formula	system	theory	remark	NQCC C_Q for Ga-71 [MHz]	asymmetry parameter η of the electric field gradient tensor
amorphous InGaZnO4	Ga atom (with a share of the trapped electrons; neighbours O at 1.87, 1.89 and 1.96 Å; nearest metal In at 2.63 Å; 1.69 Å from the defect) at an O vacancy (charge 0; the missing O was bonded to 2 In and 1 Ga; nearest metals Ga at 1.7 Å, In at 1.9 Å, In at 2.7 Å, In at 3.5 Å and In at 3.6 Å)	LAK on r2SCAN geometries	such values missed their lab check; a learned potential made the glass	19.6	0.34